* K4NaLiB2P4 in Cm: GW (G0W0 from HSE06) calculated bandgap energy 3.30 eV
* Cd5ZnS2Te4 in Cm, no. 8: HSE06 calculated bandgap energy 1.39 eV
* MgCdMo2O8 in P2: HSE06@PBE calculated bandgap energy 4.18 eV
* Ti5Al2C3 MAX phase: HSE06 calculated bandgap energy 0.00 eV
* In5Zn in Pmma, no. 51, keeping the Mg5Zn lattice: HSE06 calculated bandgap energy 0.00 eV
* Y2SeO6 in I-42m, no. 121: GW (G0W0 from r2SCAN) calculated bandgap energy 6.49 eV
* Si2C3 in R3m: LDA calculated bandgap energy 0.00 eV
* BaBi2O4 in Fd-3m, no. 227: PBEsol calculated bandgap energy 1.27 eV
* Ca4CdSn2 in R-3m, at 8 GPa: HSE06 calculated bandgap energy 0.00 eV
* C2H8CdI2N4Se2 in P2_1/c, no. 14: HSE06+D3 calculated bandgap energy 4.07 eV
* Ti3NbN in Pm-3m, no. 221, keeping the Hf3NbN lattice: HSE06 calculated bandgap energy 0.00 eV
* ScTa2Sn4 in I4/mmm: HSE06 calculated bandgap energy 0.00 eV
* La6AgAuO12 in C2/m, -3% biaxial strain in the (001) plane: HSE06 calculated bandgap energy 2.72 eV
* CAtN in R3m, no. 160, keeping the CIN lattice: rVV10 calculated bandgap energy 3.31 eV
* CdWF6 in R-3: r²SCAN (remark: doubtful) calculated bandgap energy 0.51 eV
* Fe4CoPd3 in P4/mmm: vdW-DF-cx calculated bandgap energy 0.00 eV